HgBeS2 (space group Pna21), N on S's site, site 4a at 0.11 0.16 0.6 by r2SCAN with HSE06 band edges => (-1/+1) transition level above the valence band 0.59 eV, (-1/+1) transition level below the conduction band 1.99 eV
Mn0.5Fe0.5Al6 (space group Cmcm), random substitutional alloy by r2SCAN => formation energy -0.12 eV/atom
Mg3CdTe4 (space group P-43m), cadmium on the tellurium site (CdTe), at the chemical potential limit most favorable to the defect by r2SCAN+rVV10 with HSE06 band edges => defect formation energy of the -2 charge state for E_F at the valence band edge 8.52 eV
Ba2OTe (space group P4/nmm), interstitial hydrogen atom (H_i) by HSE06 => (-1/+1) transition level above the valence band 2.21 eV, (-1/+1) transition level below the conduction band 0.39 eV